{"compound": "TaWSe4", "system": "Sb substituting for Ta in a sheet, 1 in every 6 substituted", "method": "PBE", "workfunction [eV]": 5.21}
{"compound": "indium metal", "system": "(001) surface slab, t ≈ 13 Å, outermost In atoms replaced with W", "method": "r2SCAN", "workfunction [eV]": 4.47}
{"compound": "NbWTe4", "space_group": "Cm", "system": "two-dimensional crystal, 2 layers thick", "method": "vdW-DF-C09", "workfunction [eV]": 5.12}
{"compound": "NbSn3S8", "system": "sheet", "method": "PBE", "workfunction [eV]": 5.97}
{"compound": "Ru2Rh", "space_group": "Cmcm", "system": "(001) face, 10.7-Å-thick slab", "method": "optB88-vdW", "workfunction [eV]": 5.36}
{"compound": "LaPd2Al2", "space_group": "P4/nmm", "system": "(100) face, 6.6-Å-thick slab", "method": "PBEsol", "workfunction [eV]": 3.84}
{"compound": "ZrTa2C3", "space_group": "P-3m1", "system": "(10-10) face, 11.0-Å-thick slab", "method": "PBE", "workfunction [eV]": 4.39}
{"compound": "elemental tin", "space_group": "Fm-3m", "system": "(110) face, 6.8-Å-thick slab", "method": "r2SCAN", "workfunction [eV]": 4.15, "measured": "Sn (I41/amd): work function 4.28 eV (photoelectric)"}